Calculated properties

DFT (r2SCAN) run on Fe6Ga2B (P-62m, no. 189) finished: magnetic moment = 1.67 μB per atom
DFT (r2SCAN) run on BaMg2In4Ga (R-3m, no. 166) finished: R(450 nm) = 74 %, R(550 nm) = 76 %, R(633 nm) = 76 %, R(650 nm) = 76 %